* In3NAsSb (space group Cm, monoclinic), Cm configuration, 67% heteroatomic pairs: BEEF-vdW (remark: doubtful: it includes the strain energy of another functional's geometry) energy relative to the Cm order with 33% unlike pairs -59.83 meV/atom
* SiSbTe3 (space group P1, triclinic): OFR2 (remark: doubtful: it includes the strain energy of another functional's geometry) energy relative to the Cm order with 33% unlike pairs -4.590 meV/atom